First-principles data

PBEsol gives Mg5HgSTe5 (Cm) a volume of 31.5 Å³/atom.

HSE06@PBE gives a two-dimensional crystal of CdI2-type magnesium diiodide (1-layer) a calculated smallest direct gap of 5.047 eV.